Simulation summary

r2SCAN meta-GGA run on Pt5InPb in P4/mmm, neutral In vacancy, 28-atom cell, from the pure elements (remark: doubtful: it includes the strain energy of another functional's geometry) finished: formation energy = 3.05 eV
DFT (PBEsol) run on GeO₂ (germanium dioxide) in Pa3̄, neutral O-site vacancy (V(O)), supercell size: 24 atoms, chemical potential limit: O-rich finished: formation energy = 3.97 eV
MACE-MPA-0 (machine-learned potential) run on SnSi3 in Pmn21, neutral Si vacancy (next to 4 Si), 32-atom cell, Sn-rich finished: formation energy = 1.27 eV
DFT (PBEsol) run on stishovite (silica) in P4₂/mnm, neutral O-site vacancy (V(O)), supercell size: 24 atoms, chemical potential limit: Si-rich finished: formation energy = 2.32 eV
DFT-LDA run on TiZrN₂ in R3̄m, neutral Ti-site vacancy (V(Ti)), 32 atoms per supercell, pure elements as reference finished: formation energy = 4.32 eV
SCAN run on AuCaAs in P6₃/mmc, neutral As-site vacancy (V(As)), 24 atoms per supercell, pure elements as reference (remark: doubtful: it includes the strain energy of another functional's geometry) finished: formation energy = 2.66 eV
PET-MAD-S 1.6 (machine-learned potential) run on RuIr in P4/mmm, neutral Ru vacancy, 32-atom cell, Ru-rich finished: formation energy = 1.69 eV
revPBE+D3(BJ) run on Al2AsSb in R3m, neutral Al-on-Sb antisite, 28-atom cell, from the pure elements (remark: doubtful: it includes the strain energy of another functional's geometry) finished: formation energy = 2.75 eV
PBE+D3(BJ) run on W₄SSe₇ in P3m1, neutral Cu interstitial (Cuᵢ), 36 atoms per supercell, pure elements as reference (remark: doubtful) finished: formation energy = 1.59 eV
PET-OMat-S (machine-learned potential) run on InZnScO₄ in R3m, neutral Zn self-interstitial (Znᵢ), 28 atoms per supercell, pure elements as reference finished: formation energy = 3.05 eV
DFT (PBEsol) run on GaCuSTe in R3m, neutral S self-interstitial (Sᵢ), 28 atoms per supercell, pure elements as reference finished: formation energy = 1.30 eV
r²SCAN+D4 run on Sb₂Te₃ (antimony telluride) in R3̄m, neutral Te-site vacancy (V(Te)) (6-fold site), supercell size: 35 atoms, chemical potential limit: Te-rich (remark: doubtful: it includes the strain energy of another functional's geometry) finished: formation energy = 1.84 eV
DFT-LDA run on HfZrO₄ (HZO) in P4̄m2, neutral Zr-site vacancy (V(Zr)), 24 atoms per supercell, pure elements as reference (remark: doubtful: it includes the strain energy of another functional's geometry) finished: formation energy = 17.55 eV
SCAN run on Ga₃AlP₄ in P4̄3m, neutral P-on-Ga antisite (P(Ga)), 32 atoms per supercell, pure elements as reference (remark: doubtful: it includes the strain energy of another functional's geometry) finished: formation energy = 3.12 eV
DFT-LDA run on Cu₂O (cuprous oxide) in R3̄m, neutral O-site vacancy (V(O)), supercell size: 24 atoms, chemical potential limit: O-rich (remark: doubtful: it includes the strain energy of another functional's geometry) finished: formation energy = 3.69 eV
MACE-MPA-0 (machine-learned potential) run on Ni₅PtMn₂ in P4/mmm, neutral Ni-site vacancy (V(Ni)) (next to 4 Mn and 8 Ni), 32 atoms per supercell, pure elements as reference finished: formation energy = 1.73 eV